Computed values

Within transition-state theory on rev-vdW-DF2//r²SCAN+rVV10, ZrCl4 adsorbed on pristine TiN(100) (1.16 nm² cell) (remark: not checked against measurements) is found to have an activation energy of non-dissociative desorption at 250 °C (Arrhenius) of 3.27 eV, a log10 k_des (k_des in s⁻¹) for desorption of the intact molecule at 150 °C of -20.5, a log10 k_des (k_des in s⁻¹) for desorption of the intact molecule at 250 °C of -13.0, a log10 k_des (k_des in s⁻¹) for desorption of the intact molecule at 350 °C of -8.0 and a log10 k_des (k_des in s⁻¹) for desorption of the intact molecule at 450 °C of -4.3.
Within B2GP-PLYP-D3(BJ)//ωB97X-D3(BJ), electron-impact ion-pair formation from gas-phase MoCl(CO)5 giving Mo(CO)5⁺ and Cl⁻ (remark: not checked against measurements) is found to have an Eth (thermochemical, 0 K) of 7.37 eV.